Calculated properties

At the r2SCAN level, Si-site Sn impurity at the 90-degree Shockley partial dislocation in Si [Fd-3m] (Burgers vector 1/6⟨112⟩, line along ⟨110⟩, glide plane (111), core structure: glide set, with the double-period reconstruction, one defect per 15.4 Å of line) (remark: this method missed its lab check) shows a binding energy to the dislocation (positive = attractive) at a Fermi level 0.07 eV above the VBM of 0.50 eV and a binding energy to the dislocation (positive = attractive) at a Fermi level 0.59 eV above the VBM of 0.50 eV.
At the PBEsol level, the band of the bend of NH bonded to two Si (the 3rd highest in wavenumber of 3 such; one mode per cell) at the reacting site after the step N-H* + SiMe3Cl → N-SiMe2Cl* + CH4 on β-Si3N4(0001) covered with NH2 (6.0 nm⁻²) and NH (6.0 nm⁻²) (cell covering 1.5 square nanometres) (remark: not checked against measurements; the product may have lower forms; rough, from few k-points) shows an in-plane infrared intensity Ix + Iy per cell of 96 km/mol.
At the PBEsol ΔSCF on HSE06 geometries level, an N atom (bonded to 3 Si at 1.81 to 1.83 Å; 4.4 Å from the defect's centre; 2.0 Å into the amorphous Si3N4 from the interface at the N face (000-1) of GaN) at an N vacancy (charge +1; 5.5 Å into the amorphous Si3N4 from the interface at the Ga face (0001) of GaN) in a stack of GaN with Si3N4 films on its polar faces (remark: atoms' shifts narrowly missed their lab check; one small model of the interface) shows a ΔEB(N 1s) relative to the same atom in the defect-free system of 2.02 eV, a ΔEB^initial(N 1s) vs. the same atom without the defect of 1.97 eV and a screening part of the defect-induced N 1s core-level shift (same atom, with vs. without the defect) of 0.05 eV.
According to r2SCAN+rVV10, rutile TiO2 with 2 Ga for Ti and 2 interstitial Li in 8 formula units (lowest arrangement found, stress-free, space group C2) (remark: not checked against measurements; functionals give different forms of the rutile cell) has a computed VBM–CBM gap of 3.0 eV.
According to ωB97M-V//ωB97X-D3(BJ), F atom elimination from gaseous CF2=CH upon electron capture to leave the C2HF⁻ anion (parent molecule: 2,2-difluorovinyl radical) (remark: not checked against measurements) has a thermodynamic threshold energy at 0 K of 3.00 eV.
According to LAK on r2SCAN geometries, a Ga atom (bonded to 4 O; 3.91 Å from the defect) at interstitial H (charge +1; as a hydroxyl; nearest metals Ga at 2.4 Å, Ga at 2.6 Å, Ga at 2.6 Å, Ga at 2.8 Å and Ga at 3.4 Å) in amorphous Ga-Zn oxide (Ga:Zn = 5:1) (remark: such values missed their lab check; a learned potential made the glass; includes a lasting rearrangement of the glass; the sign means little, as η is near 1) has a ⁷¹Ga NMR quadrupolar coupling parameter C_Q of -14.7 MHz.
According to LAK on r2SCAN geometries, an In atom (neighbours O at 2.03, 2.04, 2.07 and 2.31 Å; nearest metal In at 3.18 Å; 2.18 Å from the defect) at an O vacancy (charge +1; the missing O was bonded to 1 In, 1 Ga and 2 Zn; nearest metals Ga at 1.9 Å, In at 2.2 Å, Zn at 2.4 Å, Zn at 2.6 Å and Ga at 3.4 Å) in a-InGaZnO4 (cooling rate 270 K/ps) (remark: a learned potential made the glass; this form is never the stable one in HSE06) has a s contribution to the local spin moment in the PAW sphere of 0.010 electrons, a l = 1 projected spin population in the atom's PAW augmentation sphere of 0.010 electrons and an on-site d spin population (PAW sphere) of 0.005 electrons.
According to PBEsol ΔSCF on r2SCAN geometries, a vacant tin site in alpha-SnO (charge -2, atom: Sn with 4 O at 2.12 to 2.33 Å, 3.5 Å from the defect) (remark: such values missed their lab check, which had only other elements) has a Sn 3d core-level shift relative to the perfect crystal of -0.60 eV.
At the rev-vdW-DF2 level, the reaction CH3C(N)NC(CH2)CH2O* → CH3C(N)NC(CH2)CH2* + O* on Cu(111) (remark: this method missed its lab check) shows a forward activation barrier from the adsorbed reactant of 0.95 eV.
At the HSE06 + Boltzmann transport with a constant mean free path level, La2Li2Si3 [Cmcm] (r2SCAN-optimized geometry with lattice parameters a < c < b) (remark: not checked against measurements) shows a three-axis average of the transverse orbital MR at a field-mean free path product of 100 T nm of 10 %, a three-axis average of the transverse orbital MR at a field-mean free path product of 1000 T nm of 250 %, a longitudinal Lorentz-force magnetoresistance Δρ/ρ0 (three-axis mean, B × mean free path = 100 T nm) of 4.6 % and a longitudinal Lorentz-force magnetoresistance Δρ/ρ0 (three-axis mean, B × mean free path = 1000 T nm) of 51 %.
According to one-shot HSE06 on r2SCAN+rVV10 orbitals and geometries, a freestanding (001)-oriented ZrO2 thin film 6 cation layers thick, cut from the ferroelectric orthorhombic Pca2_1 phase (polar axis c, with 2 × (O added as a peroxide) on each face per 27 Å² cell, faces named by its polarization as cut) (remark: not checked against measurements; the film left that phase as it relaxed, and what it became depends on the search; the k-mesh can miss a band edge) has an IE (positive polar face) of 8.52 eV, an ionisation potential at the negatively polarised face of 8.53 eV, an electron affinity χ of the positively poled surface of 3.91 eV, an electron affinity (negative polarization face) of 3.91 eV and a computed VBM–CBM gap (counting any surface states) of 4.6 eV.
According to r2SCAN, a chlorine atom occupying an oxygen lattice site in LiNbO3-type TaLiO3 has a net atomic charge of Cl from Bader analysis, defect charge state +1 of -0.71 e.
According to HSE06 ΔSCF on r2SCAN+rVV10 geometries, a surface O atom (bonded to H and Al, and to Hf of the adsorbate; 0.1 Å below the adsorbate-free surface's top heavy atom) beside the adsorbed product of the step O-H* + HfCl4 → O-HfCl3* + HCl on a-Al2O3 (7.2 OH/nm²) (areal coverage of 0.90 per square nanometer) (remark: its lab check passed, but had no case like this; one small patch, and a learned potential made the glass; the surface is metastable, as it has a lower form; the product may have lower forms) has a BE(O 1s) relative to E_vac of the surface prior to adsorption (single-line experimental calibration) of 538.05 eV and an oxygen 1s core-electron binding energy shift (ΔCEBE) from the same level in the substrate of 2.06 eV.
At the HSE06 level, defect complex of an oxygen vacancy and an added hydrogen atom near the a-HfO2/a-In3GaZn2O8 heterointerface (6.4 Å into the a-In3GaZn2O8 from interface 1) (remark: one site in one model; a lower structure may be missing; the passivant doesn't stay bonded at the defect; a nearby site is lower; a lower state of another sort isn't counted; not checked against measurements) shows a binding energy Eb referenced to an isolated H atom, positive for a bound state, for the Fermi level at the valence band maximum of amorphous In3GaZn2O8 of 4.79 eV, a binding energy Eb referenced to an isolated H atom, positive for a bound state, for the Fermi level at the middle of the amorphous In3GaZn2O8 band gap of 3.66 eV and a binding energy of H relative to a free H atom (positive if bound), Fermi level at the CBM of amorphous In3GaZn2O8 of 2.53 eV.
At the CCSD(T)//ωB97X-D3(BJ) level, the gas-phase dissociative electron attachment e⁻ + chd → C6H7⁻ (SMILES [CH]1C=CC=CC1) + H (parent molecule: 1,3-cyclohexadiene) (remark: not checked against measurements) shows a thermodynamic threshold energy at 0 K of 2.69 eV.
According to PBEsol with a finer k-mesh on r2SCAN+rVV10 geometries, tetragonal (P4mm) PbTiO3(001) sandwiched between SrO-terminated SrRuO3(001) electrodes under short-circuit conditions (single-domain TiO2-terminated slab at -2% biaxial misfit strain, 17 cation layers thick, cubic perovskite SrRuO3 constrained to the slab's in-plane lattice, abrupt contacts) (remark: the same calculation in HSE06 missed its lab check; sensitive to spin; carriers spilled into the film in r2SCAN+rVV10, so barriers and fields reflect a pinned band edge, not the interface) has an electron Schottky barrier height with polarization pointing away from the interface of 1.42 eV, an electron barrier height for polarization directed toward the interface of -0.38 eV, a p-type Schottky barrier with polarisation pointing away from the interface of 0.20 eV and a hole Schottky barrier height with polarization pointing toward the interface of 2.00 eV.
At the r2SCAN+rVV10 on rev-vdW-DF2 geometries level, an ordered monolayer of the carboxylic acid C13H26O2 (R-COOH → RCOO* + ½ H2, R = dodecyl) on pristine Au(111) (remark: this kind of calculation missed its lab check; without the herringbone reconstruction) shows a most favourable monolayer density in terms of energy per molecule (of 3.92, 4.58 and 5.49) of 5.49 molecules/nm².
At the rev-vdW-DF2 level, MoOCl4(ads) on NH-precovered Mo(110) with a NH areal density of 5.3 × 10^14 cm⁻² (1.12 nm² of surface per periodic cell) (remark: the layer rearranges into a higher form than its reference, and a lower one may exist; a pose with a barely broken bond is lower; an adsorbed state may be short-lived; it may split as it lands) shows a minimum Mo-Mo bond length between adsorbate and surface of 2.52 angstrom, a shortest interfacial Cl–Mo bond, adsorbate Cl to surface Mo of 2.56 angstrom, a shortest interfacial O–Mo bond, adsorbate O to surface Mo of 2.03 angstrom, a longest intra-adsorbate Mo-Cl bond length of 2.69 angstrom and a Mo-O bond length of the adsorbed species of 2.34 angstrom.
At the r2SCAN+rVV10 level, the 4-formula-unit SrTiO3 perovskite supercell with 1 Zn substituted for Ti and 2 La for Sr (lowest-energy configuration found, zero stress, space group P1) (remark: not checked against measurements) shows a ⟨Sr–X⟩ bond length of 2.705 angstrom, a shortest bond distance involving strontium of 2.499 angstrom, an effective number of neighbours coordinating strontium of 9.7, a max. Sr displacement from ideal site of 0.07 angstrom, a ⟨La–X⟩ bond length of 2.602 angstrom and a shortest bond distance involving lanthanum of 2.403 angstrom.
According to r2SCAN+rVV10, a surface O atom (bonded to Si, and to O of the adsorbate; 1.5 Å below the adsorbate-free surface's top heavy atom) beside adsorbed atomic O on amorphous SiO2 with 4.1 Si-CH3 groups/nm² (areal coverage of 0.69 per square nanometer) (remark: one small patch, and a learned potential made the glass; at best metastable, as a reacted form is lower; a bond of the surface opens) has a d(O–Si) of 1.67 angstrom and a surface–adsorbate O–O bond distance of 1.47 angstrom.
According to r2SCAN+rVV10//rev-vdW-DF2, the decomposition of chemisorbed or physisorbed CH3CH(CH3)NCHCHN to surface-bound CH3CH(CH3)NCHCH and N on Ni/Si-terminated NiSi(111) (remark: the same calculation in rev-vdW-DF2 missed its lab check) has a forward activation barrier from the adsorbed reactant of 1.08 eV.
According to ωB97M-V/C-PCM//B3LYP-D4, the aqueous cleavage of the Si-Si bond of SiH3-SiH3 (a cluster model of silicon) by F⁻ with NH4⁺ (3 further explicit waters, etchant at 1 mol/L, its parts already together, associative path) (remark: this method missed its lab check; the change with temperature is unreliable; rough, as its top isn't a saddle) has a log10 of the Eyring rate constant per bond (s⁻¹) at 80 °C and 1 M preassociated etchant of -1.7.
At the ωB97M-V//ωB97X-D3(BJ) level, the gas-phase dissociation BiH⁺ → Bi + H⁺ (remark: not checked against measurements) shows a dissociation energy (T = 0 K) of 7.68 eV.
According to LAK on r2SCAN geometries, a Zn atom (neighbours O at 1.94, 1.96, 1.99 and 2.11 Å; nearest metal Zn at 2.89 Å; 3.43 Å from the defect) at interstitial H (charge 0; as H on metal; nearest metals Zn at 1.7 Å, Zn at 1.7 Å, Ga at 2.9 Å, Zn at 3.0 Å and Zn at 3.1 Å) in amorphous GaZnO_x (Ga/Zn = 1/5) (remark: a learned potential made the glass; the structure isn't a minimum in HSE06; this form is never the stable one in HSE06) has a s contribution to the local spin moment in the PAW sphere of -0.002 electrons, a l = 1 projected spin population in the atom's PAW augmentation sphere of -0.002 electrons and an on-site d spin population (PAW sphere) of 0.009 electrons.